RPBE//r2SCAN+rVV10 gives the reaction Hf(NMe2)* + 3 F* → Hf vacancy + HfF3(NMe2)(g) at a top Hf atom (originally bonded to 6 F) on a-HfOF$_{2}$ (1.39 nm² cell) (remark: not checked against measurements; one site of one small amorphous model) an E$_{des}$ of the etch product of 0.17 eV.
RPBE//r2SCAN+rVV10 gives the reaction Al(tfac)2* + F* → Al vacancy + AlF(tfac)2(g) (tfac = trifluoroacetylacetonate) at a top Al atom (originally bonded to 6 F) on α-AlF$_{3}$(01$\bar{1}$2) at its sixfold-coordinated site (1.92 nm² cell) (remark: not checked against measurements; a state may be metastable) an E$_{des}$ of the etch product of 0.94 eV.
r2SCAN+rVV10 predicts that the reaction Zn(acac)2* → Zn vacancy + Zn(acac)2(g) at a top Zn atom (originally bonded to 5 F) on ZnF2(101) (1.32 nm² cell) (remark: not checked against measurements; a state may be metastable) has an E$_{des}$ of the etch product of 3.35 eV.
rev-vdW-DF2//r2SCAN+rVV10 predicts that the reaction ZrI3* + F* → Zr vacancy + ZrFI3(g) at a top Zr atom (originally bonded to 6 F) on a-ZrF$_{4}$ (1.39 nm² cell) (remark: not checked against measurements; one site of one small amorphous model) has an E$_{des}$ of the etch product of 1.18 eV.